DFT results

compound	symmetry	case	theory	cell volume per atom [Å³ per atom]
intermetallic TaCo₆Cu	#123	+3% axial strain in the [001] direction	EAM (force field)	12
W2Mo4AlGa	P-1	Pmmm order	SevenNet-0 (machine-learned potential)	16
BaSr₂CdTe₄ (barium strontium cadmium telluride)	#10	-	MS-PBEl	38
ordered Ba₀.₅Sr₀.₅In₂O₄	#162	-	r2SCAN meta-GGA	18